DFT results

Si(110)–Ni4B3 interface | DFT-r2SCAN | interface energy: 0.53 J/m²
BAs(110)–Pd interface | DFT-r2SCAN | interface energy: -0.54 J/m²
GaN(000-1)–Hf5Ga3 interface | DFT-r2SCAN | interface energy: -0.72 J/m²
diamond(100)–Pt5Ga3 interface | DFT-r2SCAN | interface energy: 3.92 J/m²
InAlP2(110)–Ru2P interface | DFT-r2SCAN | interface energy: 0.61 J/m²
AlN(0001)–RuGa interface | DFT-r2SCAN | interface energy: 2.37 J/m²
AlSb(110)–CaSi interface | DFT-r2SCAN | interface energy: -0.12 J/m²
GaAs(110)–YIr2 interface | DFT-r2SCAN | interface energy: 0.45 J/m²
V3B2 on ZnO(0001) | DFT-r2SCAN | interface energy: -0.73 J/m²
ZrSi on Si(111), with segregated Al | DFT-r2SCAN | interface energy: 0.87 J/m²
AlN(0001)–VB2 interface | DFT-r2SCAN | interface energy: 2.57 J/m²
AlSb(001)–RhSi interface | DFT-r2SCAN | interface energy: 0.86 J/m²